First-principles data

LDA run on Hg2U in P6/mmm finished: minimum optical phonon frequency ω_min at the Γ point (imaginary modes negative) = 50.38 cm^-1